Computed values

LDA run on monoclinic Ag3 P7 Sn1 in P2_1/m finished: hole conductivity effective mass (directional harmonic mean) = 0.513 m_e
r²SCAN run on tetragonal O5 Sn1 W1 in I4mm, at 3 GPa (remark: doubtful) finished: hole conductivity effective mass (directional harmonic mean) = 1.497 m_e
LDA run on hexagonal Al2 N1 P1 in P-6m2 finished: hole conductivity effective mass (directional harmonic mean) = 1.244 m_e
PBE run on monoclinic Ba2 Hg1 O4 Zn1 in P2 finished: hole conductivity effective mass (directional harmonic mean) = 4.934 m_e
r²SCAN run on vacancy-ordered double perovskite Rb2SnCl6 in Fm-3m, -1.5% uniaxial strain along [110] (remark: doubtful) finished: hole conductivity effective mass (directional harmonic mean) = 1.527 m_e
SCAN run on TaNb3N4 in Pmm2, +3% uniaxial strain along [010], other dimensions held (remark: doubtful) finished: hole conductivity effective mass (directional harmonic mean) = 0.208 m_e
PBEsol run on rhombohedral Pt1 S7 Se1 Sn3 in R3m, -0.5% uniaxial strain along [0001] finished: hole conductivity effective mass (directional harmonic mean) = 0.860 m_e, total energy per atom referenced to zero strain = 0.172 meV per atom, uniaxial stress σ (positive in tension) = -0.481 GPa
r²SCAN+rVV10 run on monoclinic Mo1 S3 Se1 W1 in Cm, +3% biaxial strain in the (100) plane finished: hole conductivity effective mass (directional harmonic mean) = 0.583 m_e
r²SCAN+rVV10 run on Cl1 Sc1 Te1, 2D slab, +2% uniaxial strain along a shortest lattice vector finished: hole conductivity effective mass (directional harmonic mean) = 1.679 m_e
PW91 run on zinc-blende BAs finished: hole conductivity effective mass (directional harmonic mean) = 0.233 m_e
PBEsol run on Ti2Ni2AlSb in R3m, -1.6% biaxial strain in the (0001) plane finished: hole conductivity effective mass (directional harmonic mean) = 0.700 m_e, total energy per atom referenced to zero strain = 7.513 meV per atom, mean biaxial stress (tension positive) = -4.586 GPa
r²SCAN run on monoclinic C2 Si1 Ti1 in Cm finished: hole conductivity effective mass (directional harmonic mean) = 0.875 m_e